Calculated properties

a-Si$_{3}$N$_{4}$ surface bearing 4.3 NH$_{2}$ groups and 4.3 NH groups per nm², 2,2,6,6-tetramethyl-3,5-heptanedione (enol) adsorbed, supercell area of 2.33 nm² | transition-state theory on rev-vdW-DF2//r²SCAN+rVV10 (remark: not checked against measurements; one patch of a glass that a learned potential made; the slab has a lower form) | Arrhenius activation energy of molecular desorption at 250 °C 0.60 eV | log10[k$_{des}$,mol (s⁻¹)] at 150 °C 10.8 | log10[k$_{des}$,mol (s⁻¹)] at 250 °C 12.2 | log10[k$_{des}$,mol (s⁻¹)] at 350 °C 13.1
FeCl(CO)$_{4}$ + Cl⁻ channel of DEA to gaseous FeCl$_{2}$(CO)$_{4}$ | ωB97M-V//ωB97X-D3(BJ) (remark: not checked against measurements) | 0 K thermochemical limit for the reaction -0.83 eV